DFT (PBEsol) predicts that Y3Cu4Si4 in Immm, #71 has a formation energy of -0.70 eV/atom.

DFT (PBEsol) predicts that a neutral vacant Y site in a sheet of Y2GeCl2 (45-atom supercell, elemental reference states) has a formation energy of 4.24 eV.

hybrid DFT (HSE06) gives an As-for-S substitution (next to 1 Th) in Cs2BaThS4 in P2/m, #10 (doped with 12.5% arsenic) (remark: doubtful) a calculated widest gap near the Fermi level of 1.105 eV.

hybrid DFT (HSE06) gives a neutral vacant Mo site (next to 8 Mo) in V3Mo5 in Im-3m, #229 (periodic cell with 32 atoms) a density of states within about 0.4 eV of the Fermi level of 0.601 states/eV per atom.

hybrid DFT (HSE06) predicts that Zn substituting for Cd in Pb2CdSn3S6 in P-1 (1 in 4) (remark: doubtful) has a calculated widest gap near the Fermi level of 0.903 eV and a calculated gap between filled and empty levels of 0.903 eV.

hybrid DFT (HSE06) gives V2Al3 in C2/m, #12 a shear modulus (Hill average) of 100.8 GPa, a Young's modulus (Hill average) of 244.2 GPa and a Poisson's ratio (Hill average) of 0.211.

DFT (r2SCAN) predicts that InAlGa2P3As in Pm, #6 has a hole mass (harmonic mean over directions) of 0.268 m_e, a shear modulus (Hill average) of 46.29 GPa, a Young's modulus (Hill average) of 116.3 GPa, an energy of mixing from InGa3P3As and InAl3P3As in the Pm structure of -0.987 meV/atom, a Poisson's ratio (Hill average) of 0.256 and a Vickers hardness (empirical estimate) of 6.989 GPa.

DFT (r2SCAN) gives a neutral vacant P site in RbKAgP in P21/m, #11 (32-atom supercell, elemental reference states) (remark: doubtful) a formation energy of 3.16 eV.

hybrid DFT (HSE06) gives a vanadium-for-Ti substitution in a sheet of TiCl2 (1/12 substitution) a net spin moment of the cell of 1 μB and a largest spin moment on one atom of 2.337 μB.

BEEF-vdW predicts that a (10-10) slab of AuGa (thickness ≈ 10 Å, In substituted for the outermost Ga) has a work function of 4.26 eV.

hybrid DFT (HSE06) gives the (0 0 1) face of UTcC2 in Pnma, #62 (thickness t = 16.4 Å) a work function of 4.82 eV.

r2SCAN+SOC gives a Ti-for-Hf substitution in HfNb3V2N6 in P3m1, #156 (1/4 substitution) (remark: doubtful: it includes the strain energy of another functional's geometry) a substitution energy of -0.48 eV.